Calculated properties

According to PET-OMat-S+D3(BJ) (machine-learned potential), C12H10Cl2HgN2O4 (space group P-1) (-4.5% biaxial strain in the (001) plane, other dimensions held) has an E_strained − E_unstrained of 5.012 meV per atom and a mean in-plane stress σ_∥ (positive = tensile) of -1.839 GPa. According to PET-OMAD-S (machine-learned potential), Mg3TiRh4 (space group P4/mmm) (+2.4% uniaxial strain along [001]) has an E_strained − E_unstrained of 3.568 meV per atom and a uniaxial stress (tension positive) of 3.236 GPa. At the DFT (r2SCAN) level, KAgHgS2 (space group C2/m) (+3% biaxial strain in the (010) plane, other dimensions held) shows an E_strained − E_unstrained of 5.239 meV per atom and a mean in-plane stress σ_∥ (positive = tensile) of 1.001 GPa. According to PET-MAD-S 1.6 (machine-learned potential), rhombohedral Ni2Se3 (space group R-3, rhombohedral) ((0001) plane strained biaxially by -0.5%) has an E_strained − E_unstrained of 0.399 meV per atom and a mean in-plane stress σ_∥ (positive = tensile) of -0.736 GPa.